Computed values

monoclinic InB₃Al₂N₆ (Cm) / PET-MAD-S 1.6 (machine-learned potential) (remark: without LO-TO splitting) / highest zone-center phonon 1308 cm⁻¹